First-principles data

According to rVV10, C₂N₄O₄S₃ [No. 15] (at 3 GPa) (remark: doubtful) has an average electron effective mass of 2.40 m₀.
At the optB88-vdW level, tantalum vanadium platinum selenide (TaVPt₂Se₈) [No. 2] shows a net magnetization of 0.15 μB per atom.